Computed values

At the HSE06 level, PO (phosphorus monoxide) (P-3m1) shows a calculated minimum direct band gap of 1.39 eV.
At the HSE06 level, CaSi2P2O2 (Fdd2) shows a calculated minimum direct band gap of 3.03 eV.
According to r2SCAN, GdNbSiN4 (Pna21) has a calculated minimum direct band gap of 2.17 eV.
At the r²SCANh level, Cs9In5Si7O26 (R3) shows a calculated minimum direct band gap of 3.24 eV, a ρ of 4.88 g cm⁻³ and an E_hull (compound itself excluded from the hull) of 52 meV per atom.
According to r2SCAN, CaZrSe3 (calcium zirconium selenide) (C2/m) has a calculated minimum direct band gap of 1.53 eV.
At the HSE06 level, Na2SeI6 (Fddd) shows a calculated minimum direct band gap of 2.07 eV and a calculated E_gap with SO coupling of 1.88 eV.
At the r2SCAN level, SrSnNbN3 (Cc) shows a calculated minimum direct band gap of 1.81 eV.
According to HSE06, MnCrVS3 (P6322) has a calculated minimum direct band gap of 0.72 eV.